Computed values

r2SCAN meta-GGA predicts that orthorhombic SrPtIn4 (space group Cmcm) has an average partial charge on strontium by Bader partitioning of 1.35 e, an average partial charge on platinum by Bader partitioning of -1.47 e and an average partial charge on indium by Bader partitioning of 0.03 e.

r2SCAN+rVV10 gives triclinic C6H20CuN4O6 (space group P-1) an average partial charge on nitrogen by Bader partitioning of -1.15 e, an average partial charge on hydrogen by Bader partitioning of 0.32 e, an average partial charge on copper by Bader partitioning of 1.07 e, an average partial charge on carbon by Bader partitioning of 0.80 e and an average partial charge on oxygen by Bader partitioning of -1.27 e.

r2SCAN+rVV10 predicts that rhombohedral C30H41KO6Si (space group R3m) has an average partial charge on potassium by Bader partitioning of 0.88 e, an average partial charge on hydrogen by Bader partitioning of 0.00 e, an average partial charge on silicon by Bader partitioning of 2.86 e, an average partial charge on carbon by Bader partitioning of 0.11 e and an average partial charge on oxygen by Bader partitioning of -1.14 e.

r2SCAN meta-GGA gives tetragonal YScRu (space group I4mm) an average partial charge on yttrium by Bader partitioning of 1.24 e, an average partial charge on scandium by Bader partitioning of 1.20 e and an average partial charge on ruthenium by Bader partitioning of -2.44 e.

r2SCAN meta-GGA gives orthorhombic ScZrCu (space group Fmmm) an average partial charge on scandium by Bader partitioning of 1.33 e, an average partial charge on zirconium by Bader partitioning of -0.02 e and an average partial charge on copper by Bader partitioning of -1.31 e.

r2SCAN+rVV10 predicts that C12H14I6N2 (space group P-1) has an average partial charge on carbon by Bader partitioning of 0.22 e, an average partial charge on hydrogen by Bader partitioning of 0.11 e, an average partial charge on nitrogen by Bader partitioning of -1.35 e and an average partial charge on iodine by Bader partitioning of -0.24 e.

r2SCAN meta-GGA predicts that hexagonal UCuSn (space group P6_3/mmc) has an average partial charge on uranium by Bader partitioning of 1.37 e, an average partial charge on copper by Bader partitioning of -0.48 e and an average partial charge on tin by Bader partitioning of -0.88 e.

r2SCAN+U gives orthorhombic Mg2FeO2(BO3) (space group Pbam) an average partial charge on magnesium by Bader partitioning of 1.76 e, an average partial charge on iron by Bader partitioning of 1.92 e, an average partial charge on boron by Bader partitioning of 2.41 e and an average partial charge on oxygen by Bader partitioning of -1.57 e.

r2SCAN+U gives orthorhombic Na2PbUF8 (space group Pmmm) an average partial charge on sodium by Bader partitioning of 0.92 e, an average partial charge on lead by Bader partitioning of 1.62 e, an average partial charge on uranium by Bader partitioning of 2.88 e and an average partial charge on fluorine by Bader partitioning of -0.79 e.

r2SCAN meta-GGA gives rhombohedral Ti2AgN (space group R-3m) an average partial charge on titanium by Bader partitioning of 1.43 e, an average partial charge on silver by Bader partitioning of -0.92 e and an average partial charge on nitrogen by Bader partitioning of -1.94 e.

r2SCAN meta-GGA gives orthorhombic Sr3Ga2N4 (space group Pnna) an average partial charge on strontium by Bader partitioning of 1.46 e, an average partial charge on gallium by Bader partitioning of 1.43 e and an average partial charge on nitrogen by Bader partitioning of -1.81 e.

r2SCAN+rVV10 gives orthorhombic Sr3SnN (space group Cmmm) an average partial charge on strontium by Bader partitioning of 1.31 e, an average partial charge on tin by Bader partitioning of -1.91 e and an average partial charge on nitrogen by Bader partitioning of -2.02 e.

r2SCAN meta-GGA predicts that hexagonal Mg2Ni3As (space group P6_3/mmc) has an average partial charge on magnesium by Bader partitioning of 1.60 e, an average partial charge on nickel by Bader partitioning of -0.78 e and an average partial charge on arsenic by Bader partitioning of -0.87 e.

r2SCAN meta-GGA predicts that tetragonal Pd6CuGa2 (space group P4_2/mnm) has an average partial charge on palladium by Bader partitioning of -0.27 e, an average partial charge on copper by Bader partitioning of 0.26 e and an average partial charge on gallium by Bader partitioning of 0.68 e.

r2SCAN+rVV10 predicts that triclinic C20H20N2NiO10 (space group P-1) has an average partial charge on nitrogen by Bader partitioning of -1.35 e, an average partial charge on hydrogen by Bader partitioning of 0.35 e, an average partial charge on nickel by Bader partitioning of 1.38 e, an average partial charge on carbon by Bader partitioning of 0.35 e and an average partial charge on oxygen by Bader partitioning of -1.26 e.

r2SCAN meta-GGA predicts that hexagonal MgRhSn (space group P-62m) has an average partial charge on magnesium by Bader partitioning of 1.60 e, an average partial charge on rhodium by Bader partitioning of -1.52 e and an average partial charge on tin by Bader partitioning of -0.08 e.

r2SCAN+rVV10 predicts that La4RhPTe2 (space group P2/m) has an average partial charge on lanthanum by Bader partitioning of 1.55 e, an average partial charge on rhodium by Bader partitioning of -1.80 e, an average partial charge on phosphorus by Bader partitioning of -1.81 e and an average partial charge on tellurium by Bader partitioning of -1.30 e.

r2SCAN+rVV10 predicts that Rb2SrHgCl6 (space group P21/c) has an average partial charge on rubidium by Bader partitioning of 0.87 e, an average partial charge on strontium by Bader partitioning of 1.61 e, an average partial charge on mercury by Bader partitioning of 0.99 e and an average partial charge on chlorine by Bader partitioning of -0.72 e.

r2SCAN meta-GGA gives tetragonal TiVCu4In2 (space group P4/mmm) an average partial charge on titanium by Bader partitioning of 1.31 e, an average partial charge on vanadium by Bader partitioning of 0.91 e, an average partial charge on copper by Bader partitioning of -0.57 e and an average partial charge on indium by Bader partitioning of 0.03 e.

r2SCAN meta-GGA gives rhombohedral Ba2Pd5Zn12 (space group R-3m) an average partial charge on barium by Bader partitioning of 1.18 e, an average partial charge on palladium by Bader partitioning of -0.57 e and an average partial charge on zinc by Bader partitioning of 0.04 e.

r2SCAN meta-GGA predicts that orthorhombic LaNi3B (space group Imma) has an average partial charge on lanthanum by Bader partitioning of 1.47 e, an average partial charge on nickel by Bader partitioning of -0.35 e and an average partial charge on boron by Bader partitioning of -0.42 e.

r2SCAN+rVV10 predicts that hexagonal Cs6MnTe4 (space group P6_3mc) has an average partial charge on cesium by Bader partitioning of 0.74 e, an average partial charge on manganese by Bader partitioning of 0.93 e and an average partial charge on tellurium by Bader partitioning of -1.34 e.

r2SCAN meta-GGA gives rhombohedral ZnIn2TiO6 (space group R3) an average partial charge on zinc by Bader partitioning of 1.35 e, an average partial charge on indium by Bader partitioning of 1.98 e, an average partial charge on titanium by Bader partitioning of 2.33 e and an average partial charge on oxygen by Bader partitioning of -1.27 e.

r2SCAN meta-GGA predicts that orthorhombic YMgB14 (space group Imma) has an average partial charge on yttrium by Bader partitioning of 1.74 e, an average partial charge on magnesium by Bader partitioning of 1.68 e and an average partial charge on boron by Bader partitioning of -0.24 e.